{"formula": "Sb on a Si site at the Si-terminated CoSi2(111)/N-terminated wurtzite AlN(000-1) coincidence interface", "case": "1.10 nm² of interface per solute atom, surface cell ratio 9:13, relative rotation 13.9°, residual AlN strain 0.7% / 0.7%", "xc": "GGA-PBEsol", "remark": "not checked against measurements; an idealized interface, with no sites tried inside the AlN", "lowest segregation energy, referenced to a substitutional site in bulk CoSi2 (negative values favour segregation) [eV]": -1.16}
{"formula": "W occupying a Si site at the coincidence-site-lattice Σ5 (310)[001] symmetric tilt boundary in fluorite CoSi2", "case": "areal solute density 1/0.89 nm⁻²", "xc": "r²SCAN", "remark": "not checked against measurements; the solute relaxes over 1 Å off that site", "lowest segregation energy, referenced to a substitutional site in bulk CoSi2 (negative values favour segregation) [eV]": -0.65}
{"formula": "P substituting for Si at the coincidence interface of Si-terminated CoSi2(111) with bcc Ta(110)", "case": "one solute atom per 1.22 nm², matched at 5:8 surface cells, rotated by 24.7°, Ta strained by 0.5% and -1.5%", "xc": "RPBE", "remark": "not checked against measurements; an idealized interface, with no sites tried inside the Ta", "lowest segregation energy, referenced to a substitutional site in bulk CoSi2 (negative values favour segregation) [eV]": -0.55}
{"formula": "silver substituted for silicon at the coincidence interface between silicon-terminated CoSi2(111) and tantalum-terminated WC-structured TaN(0001)", "case": "0.86 nm² of interface per solute atom, surface cell ratio 7:12, relative rotation 10.9°, residual TaN strain -2.2% / -2.2%", "xc": "r²SCAN", "remark": "not checked against measurements; an idealized interface, with no sites tried inside the TaN", "lowest segregation energy, referenced to a substitutional site in bulk CoSi2 (negative values favour segregation) [eV]": -0.80}
{"formula": "Cu replacing Co at the coincident-site interface formed by Si-terminated CoSi2(111) and Si-terminated 3C-SiC(111)", "case": "1.10 nm² of interface per solute atom, surface cell ratio 9:13, relative rotation 13.9°, residual SiC strain 1.5% / 1.5%", "xc": "RPBE", "remark": "not checked against measurements; an idealized interface, with no sites tried inside the SiC", "lowest segregation energy, referenced to a substitutional site in bulk CoSi2 (negative values favour segregation) [eV]": -0.31}
{"formula": "Sn-for-Co substitution at the Si-terminated CoSi2(111) ∥ 2L graphene CSL interface", "case": "1.10 nm² per solute atom, 3:7 coincidence of surface unit cells, 10.9° in-plane rotation, strain in graphene of 0.1% and 0.1%", "xc": "RPBE+D4", "remark": "not checked against measurements; an idealized interface, with no sites tried inside the graphene", "lowest segregation energy, referenced to a substitutional site in bulk CoSi2 (negative values favour segregation) [eV]": -3.10}